DFT results

Calculations on Cd3STe2 (No. 119) with PBE0@PBE yield a calculated electronic band gap of 2.04 eV.

With HSE06, we obtain for antifluorite dipotassium selenide a calculated electronic band gap of 3.12 eV.

With HSE06@PBE, we obtain for rock-salt BaO (Fm-3m) (at 6 GPa) a calculated electronic band gap of 3.05 eV. In experiments on BaO (rocksalt, Fm-3m) at ambient pressure, the band gap is 4.0 eV.

Calculations on Cu2O (Pn-3m) (+1% biaxial strain in the (001) plane, other dimensions held) with MS2 yield a calculated electronic band gap of 0.66 eV. When unstrained Cu2O (cubic, Pn-3m) is measured, the band gap is 2.17 eV (298 K).